Calculated properties

| compound | case | theory | remark | result |
|---|---|---|---|---|
| otherwise clean GaN(10$\bar{1}$0) surface | reaction CH3* + H* → CH4(g) (recombinative desorption) at two bonded surface atoms (B-CH3 and N-H), A = 1.32 nm² per surface cell | r2SCAN+rVV10 | - | net Bader charge of the reacting B atom at the saddle point 2.20 e; net Bader charge of the reacting N atom at the saddle point -1.83 e; net Bader charge of the reacting H atom at the saddle point 0.32 e; net Bader charge of the reacting C atom at the saddle point -0.49 e |
| α-cristobalite SiO$_2$(101) slab with 4.9 single Si–OH groups per square nanometer of surface | reaction O-BCl2* + H2 → O-BHCl* + HCl (co-reactant's ligand exchange; following O-H* + BCl3 → O-BCl2* + HCl; the grafted B is bonded to one O of the surface), in-plane supercell area of 1.63 nm² | r2SCAN+rVV10 | charges from the smooth valence density | q$_{Bader}$(reacting B) at the TS 2.13 e; q$_{Bader}$(reacting Cl) at the TS -0.48 e |